Mg5Zn4(100) slab (I4/mmm), 17.5 Å film by r2SCAN+D3(BJ)-ATM -> specific surface energy 0.95 J/m^2
CuNiO2 (C2/m) by r2SCAN+SOC (remark: doubtful) -> largest atomic spin magnetic moment 1.528 Bohr magnetons, maximum absolute m_orb over all atomic sites 0.075 Bohr magnetons